Calculated properties

Compound  Space group  Functional  Remark  Energy of mixing ΔE_mix (reference states: ScCuSi and ScAuSi, both in space group P31m) [meV/atom]
Au2CuSc3Si3  Amm2  r2SCAN  doubtful: it includes the strain energy of another functional's geometry  -6.272